Calculated properties

r2SCAN + SOC predicts that ordered Cs<sub>0.5</sub>Rb<sub>0.5</sub>InBr<sub>4</sub> (I-4, No. 82) has a magnitude of the valence-band spin splitting of 0.00 meV and a spin-orbit-induced spin splitting in the conduction band of 0.00 meV. r2SCAN + SOC predicts that SnTl<sub>2</sub>Rb<sub>2</sub>Cl<sub>6</sub> (C2/m, No. 12) has a magnitude of the valence-band spin splitting of 0.00 meV, a k-linear spin-splitting coefficient of the valence band of 0.00 eV Å, a spin-orbit-induced spin splitting in the conduction band of 0.00 meV and a spin-splitting parameter α of the conduction band of 0.00 eV Å. r2SCAN + SOC predicts that Ag<sub>5</sub>Li<sub>3</sub>F<sub>8</sub> (R-3m, No. 166) has a magnitude of the valence-band spin splitting of 0.00 meV, a k-linear spin-splitting coefficient of the valence band of 0.00 eV Å, a spin-orbit-induced spin splitting in the conduction band of 0.00 meV and a spin-splitting parameter α of the conduction band of 0.00 eV Å. r2SCAN + SOC gives Ni<sub>3</sub>TaMg<sub>2</sub>Sb<sub>3</sub> (Cc, No. 9) a magnitude of the valence-band spin splitting of 32 meV, a k-linear spin-splitting coefficient of the valence band of 0.45 eV Å and a spin-orbit-induced spin splitting in the conduction band of 11 meV. r2SCAN + SOC gives Li2Si2O5 (Pbcn) a magnitude of the valence-band spin splitting of 0.00 meV, a k-linear spin-splitting coefficient of the valence band of 0.00 eV Å, a spin-orbit-induced spin splitting in the conduction band of 0.00 meV and a spin-splitting parameter α of the conduction band of 0.00 eV Å. r2SCAN + SOC predicts that ZrPd<sub>3</sub>Rb<sub>2</sub>S<sub>6</sub> (Fmmm, No. 69) has a magnitude of the valence-band spin splitting of 0.00 meV, a k-linear spin-splitting coefficient of the valence band of 0.00 eV Å, a spin-orbit-induced spin splitting in the conduction band of 0.00 meV and a spin-splitting parameter α of the conduction band of 0.00 eV Å. r2SCAN + SOC predicts that Na3Sc2RhO6 (C2/m) has a magnitude of the valence-band spin splitting of 0.00 meV, a k-linear spin-splitting coefficient of the valence band of 0.00 eV Å, a spin-orbit-induced spin splitting in the conduction band of 0.00 meV and a spin-splitting parameter α of the conduction band of 0.00 eV Å. r2SCAN + SOC gives PbCa<sub>5</sub>S<sub>6</sub> (C2/m, No. 12) a magnitude of the valence-band spin splitting of 0.00 meV, a k-linear spin-splitting coefficient of the valence band of 0.00 eV Å, a spin-orbit-induced spin splitting in the conduction band of 0.00 meV and a spin-splitting parameter α of the conduction band of 0.00 eV Å.